Computed values

crystal & symmetry & theory & remark & average first-shell bond length around the Ge site [angstrom] \\
\hline
ZnGeN$_2$ & P3m1 & PBE & doubtful & 1.795 \\